PBEsol predicts that the (11-20) surface plane of Si$_2$TaTi (space group P-6m2, #187) (4.4 Å thin film) has a near-Fermi-level density of states (DOS, window half-width ≈ 0.2 eV) of 0.911 states/eV per atom.